C4H5O3F3 in P-1 by r²SCAN+rVV10 shifted to the HSE06 gap → refractive index extrapolated to infinite wavelength 1.49, optical permittivity ε_opt 2.23, optical constant n at 589 nm 1.50, Δn(λ → ∞) 0.131, birefringence (λ = 589 nm) 0.136, V-number 80
VO(SO4)·3H2O in P21/c, monoclinic by r²SCAN+U+rVV10 shifted to the HSE06 gap → refractive index extrapolated to infinite wavelength 1.62, optical permittivity ε_opt 2.63, optical constant n at 589 nm 1.64, Δn(λ → ∞) 0.098, birefringence (λ = 589 nm) 0.105, V-number 55
BaB4O6F2 in P21/c, monoclinic by r²SCAN shifted to the HSE06 gap → refractive index extrapolated to infinite wavelength 1.57, optical permittivity ε_opt 2.48, optical constant n at 589 nm 1.58, Δn(λ → ∞) 0.073, birefringence (λ = 589 nm) 0.075, V-number 90
BaGdCuSe2S in Cmcm, orthorhombic by r²SCAN+rVV10 shifted to the HSE06 gap → refractive index extrapolated to infinite wavelength 2.54, optical permittivity ε_opt 6.48, optical constant n at 589 nm 2.74, Δn(λ → ∞) 0.068, birefringence (λ = 589 nm) 0.076, direct-transition absorption onset at α = 1 × 10⁴ cm⁻¹ 2.55 eV
Tl2SrFeBr6 in P-1 by r²SCAN+U+rVV10 shifted to the HSE06 gap → refractive index extrapolated to infinite wavelength 1.98, optical permittivity ε_opt 3.92, optical constant n at 589 nm 2.04, Δn(λ → ∞) 0.026, birefringence (λ = 589 nm) 0.028, V-number 22
LiNpS2 in I41/amd, tetragonal by r²SCAN shifted to the HSE06 gap → refractive index extrapolated to infinite wavelength 2.93, optical permittivity ε_opt 8.59, optical constant n at 589 nm 2.24, Δn(λ → ∞) 0.642, birefringence (λ = 589 nm) 1.047, direct-transition absorption onset at α = 1 × 10⁴ cm⁻¹ 1.06 eV
Nb3TeI4Cl3 in P3m1, trigonal by r²SCAN+rVV10 shifted to the HSE06 gap → refractive index extrapolated to infinite wavelength 2.75, optical permittivity ε_opt 7.56, optical constant n at 589 nm 2.99, Δn(λ → ∞) 0.415, birefringence (λ = 589 nm) 0.142, direct-transition absorption onset at α = 1 × 10⁴ cm⁻¹ 1.57 eV
LiPbGaF6 in P312, trigonal by r²SCAN shifted to the HSE06 gap + spin-orbit coupling → refractive index extrapolated to infinite wavelength 1.59, optical permittivity ε_opt 2.52, optical constant n at 589 nm 1.61, Δn(λ → ∞) 0.016, birefringence (λ = 589 nm) 0.016, V-number 44
kalsilite KAlSiO4 in P31c, trigonal by r²SCAN shifted to the HSE06 gap → refractive index extrapolated to infinite wavelength 1.52, optical permittivity ε_opt 2.31, optical constant n at 589 nm 1.53, Δn(λ → ∞) 0.004, birefringence (λ = 589 nm) 0.003, V-number 78; vs measured: KAlSiO4 (kalsilite, P63): refractive index 1.542 (at 589 nm), size of the birefringence 0.005 (at 589 nm)
C8H11N3O3S in P-1, triclinic by r²SCAN+rVV10 shifted to the HSE06 gap → refractive index extrapolated to infinite wavelength 1.69, optical permittivity ε_opt 2.86, optical constant n at 589 nm 1.72, Δn(λ → ∞) 0.213, birefringence (λ = 589 nm) 0.235, V-number 29
HI3O8 in P21/c by r²SCAN+rVV10 shifted to the HSE06 gap → refractive index extrapolated to infinite wavelength 2.17, optical permittivity ε_opt 4.71, optical constant n at 589 nm 2.25, Δn(λ → ∞) 0.244, birefringence (λ = 589 nm) 0.285, V-number 20
Li2ErYSe4 in P2/m, monoclinic by r²SCAN shifted to the HSE06 gap → refractive index extrapolated to infinite wavelength 2.46, optical permittivity ε_opt 6.04, optical constant n at 589 nm 2.62, Δn(λ → ∞) 0.103, birefringence (λ = 589 nm) 0.142, direct-transition absorption onset at α = 1 × 10⁴ cm⁻¹ 3.55 eV
Ba3LaYS6 in R-3c, rhombohedral by r²SCAN+rVV10 shifted to the HSE06 gap → refractive index extrapolated to infinite wavelength 2.28, optical permittivity ε_opt 5.22, optical constant n at 589 nm 2.41, Δn(λ → ∞) 0.086, birefringence (λ = 589 nm) 0.118, V-number 13
NiMnO2F2 in P2/c, monoclinic by r²SCAN+U shifted to the HSE06 gap → refractive index extrapolated to infinite wavelength 2.09, optical permittivity ε_opt 4.37, optical constant n at 589 nm 2.18, Δn(λ → ∞) 0.205, birefringence (λ = 589 nm) 0.248, V-number 16
Rb3K(TeO3)2 in P-3m1, trigonal by r²SCAN shifted to the HSE06 gap → refractive index extrapolated to infinite wavelength 1.70, optical permittivity ε_opt 2.90, optical constant n at 589 nm 1.74, Δn(λ → ∞) 0.083, birefringence (λ = 589 nm) 0.095, V-number 29
NaSb(SO4)2 in C2/m, monoclinic by r²SCAN shifted to the HSE06 gap → refractive index extrapolated to infinite wavelength 1.77, optical permittivity ε_opt 3.13, optical constant n at 589 nm 1.81, Δn(λ → ∞) 0.033, birefringence (λ = 589 nm) 0.036, V-number 28